DFT results

We ran HSE06 on V3Al (Pm-3n) and found that its density of states N(E) averaged over approximately EF ± 0.4 eV is 0.702 states/eV per atom, its spin polarization near EF is -44.27 % and its largest local magnetic moment (spin contribution) is 0.546 μ_B.
We ran HSEsol on AlB2-type YB2 and found that its density of states N(E) averaged over approximately EF ± 0.4 eV is 0.248 states/eV per atom.